Simulation summary

HSE06 predicts that SrFeOSe in Pnma has a calculated minimum direct band gap of 2.84 eV.
r2SCAN+U+rVV10 predicts that monoclinic C₄H₁₂CoO₉ in Cc has a calculated minimum direct band gap of 3.10 eV.
HSE06 predicts that C5H12F5N2P in Cc has a calculated minimum direct band gap of 5.02 eV and a calculated fundamental gap including spin–orbit effects of 4.94 eV.
HSE06 gives monoclinic K₂Li₂CeSe₄ in C2/m a calculated minimum direct band gap of 2.08 eV, a calculated fundamental gap including spin–orbit effects of 1.72 eV and a calculated direct band gap with SOC of 1.92 eV.